amorphous indium gallium zinc oxide with an atomic ratio of In:Ga:Zn = 3:2:1, In atom (bonded to 6 O; 3.64 Å from the defect) at interstitial H (charge -1; as H on metal; nearest metals Ga at 1.7 Å, In at 2.1 Å, In at 2.1 Å, In at 2.9 Å and Ga at 3.2 Å) | r²SCAN (remark: such values missed their lab check, which had only other elements; a learned potential made the glass; usually not the lowest form at this charge) | quadrupole coupling C_Q of ¹¹⁵In -214 MHz | field-gradient asymmetry η 0.44
amorphous In-Zn oxide (In:Zn = 2:1), In atom (bonded to 5 O at 2.12 to 2.23 Å), defect-free, quenched sample 6 | r2SCAN with semicore states (remark: such values missed their lab check, which had only other elements; a learned potential made the glass) | quadrupole coupling C_Q of ¹¹⁵In 146 MHz
amorphous InZnO_x (In/Zn = 5/1), In atom (bonded to 6 O; 2.62 Å from the defect) at an O vacancy holding two H (charge +2; as one H on metal and a hydroxyl; the missing O was bonded to 2 In and 1 Zn; nearest metals Zn at 1.9 Å, In at 2.3 Å, In at 2.5 Å, Zn at 2.7 Å and In at 3.4 Å) | HSE06 on r2SCAN geometries (remark: such values missed their lab check, which had only other elements; a learned potential made the glass) | quadrupole coupling C_Q of ¹¹⁵In -337 MHz
amorphous In-Ga oxide (In:Ga = 3:1), In atom (with a share of the trapped electrons; neighbours O at 2.03, 2.17 and 2.18 Å; nearest metal In at 3.10 Å; 1.5 Å from the defect) at an O vacancy (charge 0; the missing O was bonded to 4 In; nearest metals In at 1.5 Å, In at 2.2 Å, In at 2.2 Å, In at 2.5 Å and In at 3.7 Å) | r²SCAN (remark: such values missed their lab check, which had only other elements; a learned potential made the glass) | quadrupole coupling C_Q of ¹¹⁵In -222 MHz | field-gradient asymmetry η 0.39